trigonal YAuSb (P3m1)
functional: r²SCAN+rVV10
real part of the dielectric function at 633 nm: 6.9
ε2 at 633 nm: 15

triclinic C16H32CoN6O14 (P-1)
functional: HSE06 hybrid DFT
calculated Eg: 3.90 eV

ZnAl2S4 (I-42m)
functional: r2SCAN meta-GGA
principal component of the electric field gradient at the zinc site: -1.77 ×10²¹ V/m²
Zn quadrupolar asymmetry parameter ηQ: 0.00
magnitude of the Zn quadrupole coupling constant: 5.23 MHz
highest zero-field quadrupole resonance frequency of the Zn nuclei: 1.57 MHz
principal component of the electric field gradient at the aluminum site: 0.35 ×10²¹ V/m²
Al quadrupolar asymmetry parameter ηQ: 0.00

C8H7Br2NO (P21/c)
functional: r²SCAN+rVV10
effective mass of conduction electrons along a direction inclined 15° to the reciprocal lattice vector a*: 8.8 mₑ
electron effective mass me* at 15° from c: 14 mₑ
electron mass parallel to the b-axis: 14 mₑ

tetragonal Pd4CuInP (P4/mmm)
functional: r2SCAN meta-GGA
ωp: 5.35 eV
Fermi velocity vF (rms): 7.82 ×10⁵ m/s
ρ0λ product: 14.9 ×10⁻¹⁶ Ω m²
minimum plasma frequency: 5.16 eV
highest plasma frequency ωp in any direction: 5.72 eV
ρλ product along the best axis: 13.5 ×10⁻¹⁶ Ω m²

monoclinic C2H3O7PU (P2_1/c)
functional: r²SCAN+rVV10
6d orbital population per U atom (occupied states): 1.7
mean energy of the filled uranium 6d states measured from the valence band edge: -3.40 eV
5f orbital population per U atom (occupied states): 2.6
mean energy of the filled uranium 5f states measured from the valence band edge: -1.65 eV
1s orbital population per H atom (occupied states): 0.5
mean energy of the filled hydrogen 1s states measured from the valence band edge: -5.07 eV

triclinic PbCeAg2Br8 (P-1)
functional: r²SCAN+rVV10
mean Bader basin volume V_Bader of Ag: 23.0 Å³
mean Bader basin volume V_Bader of Pb: 25.4 Å³
mean Bader basin volume V_Bader of Ce: 18.9 Å³
mean Bader basin volume V_Bader of Br: 36.0 Å³

monoclinic Sc4Mg5Ag2 (P2/m)
functional: r2SCAN meta-GGA
ωp: 3.25 eV
Fermi velocity vF (rms): 3.35 ×10⁵ m/s
ρ0λ product: 16.9 ×10⁻¹⁶ Ω m²
minimum plasma frequency: 2.69 eV
highest plasma frequency ωp in any direction: 3.79 eV
ρλ product along the best axis: 13.5 ×10⁻¹⁶ Ω m²

tetragonal NbFe2Ir (P4/mmm)
functional: r2SCAN meta-GGA
largest magnetic moment from the spin density integrated over an atomic sphere: 2.46 Bohr magnetons
mean spin-splitting energy over the uppermost 1 eV of the occupied bands: 0.324 eV
mean spin splitting ⟨ΔEs⟩ of the empty bands (lowest 1 eV): 0.28 eV
maximum spin polarisation of the current: 5 %
energy of the most stable non-altermagnetic spin configuration with respect to the most stable altermagnetic one: 29 meV per magnetic atom

monoclinic RhF3 (C2/c)
functional: r2SCAN meta-GGA
effective mass of conduction electrons along a direction inclined 4° to the reciprocal lattice vector a*: 0.32 mₑ
electron effective mass me* at 4° from c: 5.5 mₑ
electron mass parallel to the b-axis: 8.9 mₑ

triclinic GeSbF5 (P1)
functional: r²SCAN+rVV10 shifted to the HSE06 gap
refractive index at 32° from [001] at a wavelength of 589 nm: 1.67
refractive index at 589 nm in a direction 32° from the b axis: 1.75
real part of the refractive index at 589 nm with the electric field 55° off the a axis: 1.75

Pa8TiS17 (C2/m)
functional: r2SCAN meta-GGA
sulfur 3p band centre (filled states only, Fermi level at zero): -4.02 eV

monoclinic In4(P2S6)3 (P2_1/c)
functional: r²SCAN+rVV10 shifted to the HSE06 gap
refractive index at 589 nm normal to the bc plane: 2.40
nb(589 nm): 2.74
c-axis refractive index at 589 nm: 2.74

ZnGeO3 (Pnma)
functional: r2SCAN meta-GGA
principal component of the electric field gradient at the zinc site: -4.52 ×10²¹ V/m²
Zn quadrupolar asymmetry parameter ηQ: 0.20
magnitude of the Zn quadrupole coupling constant: 13.3 MHz
highest zero-field quadrupole resonance frequency of the Zn nuclei: 3.97 MHz
principal component of the electric field gradient at the germanium site: 3.31 ×10²¹ V/m²
Ge quadrupolar asymmetry parameter ηQ: 0.92

orthorhombic C3H3F3NNaO3S (Pnma)
functional: r²SCAN+rVV10
⟨q_Bader⟩(F): -0.67 e

orthorhombic Ba2Si2O5(OH)2·H2O (Fdd2)
functional: r²SCAN+SOC
spin-splitting energy ΔE (VB): 0.00 meV
CB spin splitting: 0.00 meV